Computed values

PET-MAD-S 1.6 (machine-learned potential) run on Ta-Nb compound Ta5Nb4 (#139), +3% uniaxial strain along [001], other dimensions held finished: E_strained − E_unstrained = 7.221 meV/atom, σ_uniaxial (tensile > 0) = 4.289 GPa